DFT-r2SCAN predicts that AgCd2InS4 (I-42m) (-4.5% biaxial strain in the (001) plane) has a strain energy of 15.51 meV per atom and an avg. in-plane stress (+ = tension) of -2.279 GPa. rVV10 predicts that Te2Se (P63mc) (+1% uniaxial strain along [1-100]) has a strain energy of 0.424 meV per atom and a uniaxial stress (+ tensile, − compressive) of 0.430 GPa. PET-OMAD-S (machine-learned potential) predicts that Bi2ScAlO6 (R3) (-0.75% biaxial strain in the (0001) plane) has a strain energy of 1.522 meV per atom and an avg. in-plane stress (+ = tension) of -2.600 GPa. PET-OMat-S (machine-learned potential) predicts that monoclinic CdCu<sub>2</sub>SiS<sub>2</sub>Te<sub>2</sub> (C2, #5) (-2% uniaxial strain along [001]) has a strain energy of 1.307 meV per atom and a uniaxial stress (+ tensile, − compressive) of -0.858 GPa. r²SCAN+D3(BJ) gives monoclinic CaClI (C2/m, #12) (+3% uniaxial strain along [001]) a strain energy of 3.056 meV per atom and a uniaxial stress (+ tensile, − compressive) of 0.947 GPa. DFT-r2SCAN predicts that monoclinic Al<sub>3</sub>GaN<sub>2</sub>P<sub>2</sub> (Pm, #6) (+4.5% uniaxial strain along [001]) has a strain energy of 17.09 meV per atom and a uniaxial stress (+ tensile, − compressive) of 8.245 GPa. DFT-PBEsol predicts that orthorhombic TaCu<sub>3</sub>S<sub>2</sub>Te<sub>2</sub> (Cmm2, #35) (-1.5% uniaxial strain along [010]) has a strain energy of 1.034 meV per atom and a uniaxial stress (+ tensile, − compressive) of -0.979 GPa. DFT-PBEsol gives trigonal AlGa<sub>3</sub>N<sub>4</sub> (P3m1, #156) (+2.4% biaxial strain in the (0001) plane) a strain energy of 16.31 meV per atom and an avg. in-plane stress (+ = tension) of 9.501 GPa. r²SCAN+D3(BJ) gives monoclinic InScS<sub>3</sub> (P2<sub>1</sub>/m, #11) (-0.75% uniaxial strain along [010]) a strain energy of 0.401 meV per atom and a uniaxial stress (+ tensile, − compressive) of -0.611 GPa. DFT (LDA) predicts that wurtzite GaN (P63mc) (+2% biaxial strain in the (11-20) plane) has a strain energy of 11.20 meV per atom and an avg. in-plane stress (+ = tension) of 7.856 GPa. SevenNet-l3i5 (machine-learned potential) predicts that tetragonal NiRhCaSi<sub>2</sub> (I-4m2, #119) (-1.2% uniaxial strain along [110]) has a strain energy of 0.849 meV per atom and a uniaxial stress (+ tensile, − compressive) of -1.447 GPa. PET-MAD-S 1.6 (machine-learned potential) gives La3YSc4Sb4 (I4mm) (+3.6% shear strain between [001] and [100]) a strain energy of 3.057 meV per atom and a shear stress τ of 0.969 GPa. DFT-PBEsol predicts that monoclinic Zn<sub>3</sub>MgHg<sub>2</sub>S<sub>6</sub> (Cm, #8) (+6.75% shear strain between [001] and [010]) has a strain energy of 6.566 meV per atom and a shear stress τ of 1.439 GPa. optB88-vdW gives tetragonal HfSrO<sub>3</sub> (+3% biaxial strain in the (001) plane, other dimensions held) a strain energy of 24.80 meV per atom and an avg. in-plane stress (+ = tension) of 9.397 GPa. rigid-ion Morse (force field) gives orthorhombic MgCa<sub>3</sub>O<sub>4</sub> (Cmmm, #65) (-1.6% uniaxial strain along [001]) a strain energy of 1.479 meV per atom and a uniaxial stress (+ tensile, − compressive) of -2.347 GPa. GFN1-xTB (tight binding) gives orthorhombic SiSn (Pmma, #51) (+1.2% biaxial strain in the (001) plane) a strain energy of 2.035 meV per atom and an avg. in-plane stress (+ = tension) of 1.003 GPa. DFT-r2SCAN predicts that cubic CoCaLiH<sub>6</sub> (F-43m, #216) (-2% biaxial strain in the (110) plane) has a strain energy of 2.162 meV per atom and an avg. in-plane stress (+ = tension) of -2.094 GPa. r²SCAN+D3(BJ) gives rhombohedral Sb<sub>4</sub>Se<sub>3</sub> (R-3m, #166) (+1% uniaxial strain along [1-100]) a strain energy of 0.526 meV per atom and a uniaxial stress (+ tensile, − compressive) of 0.600 GPa. optPBE-vdW gives rhombohedral Ba<sub>2</sub>NaKBr<sub>6</sub> (R3, #146) (-0.75% biaxial strain in the (0001) plane) a strain energy of 0.294 meV per atom and an avg. in-plane stress (+ = tension) of -0.146 GPa. DFT-r2SCAN predicts that tetragonal TaP (I4<sub>1</sub>md, #109) (+0.8% biaxial strain in the (001) plane) has a strain energy of 2.472 meV per atom and an avg. in-plane stress (+ = tension) of 3.209 GPa. DFT-PBEsol gives rhombohedral Al<sub>4</sub>InP<sub>4</sub>Sb (R3m, #160) (-1.5% uniaxial strain along [11-20]) a strain energy of 1.707 meV per atom and a uniaxial stress (+ tensile, − compressive) of -1.594 GPa. r²SCAN+D3(BJ) predicts that rhombohedral ZrAg<sub>2</sub>Cl<sub>6</sub> (R-3, #148) (+1% biaxial strain in the (0001) plane) has a strain energy of 0.563 meV per atom and an avg. in-plane stress (+ = tension) of 0.367 GPa. PET-OMat-S+D3(BJ) (machine-learned potential) predicts that beta-GaS (+3.38% shear strain between [1-100] and [11-20]) has a strain energy of 3.073 meV per atom and a shear stress τ of 1.369 GPa. DFT-PBEsol gives trigonal RhAgRb<sub>2</sub>H<sub>6</sub> (P-3m1, #164) (-4.5% biaxial strain in the (0001) plane, other dimensions held) a strain energy of 10.28 meV per atom and an avg. in-plane stress (+ = tension) of -2.542 GPa.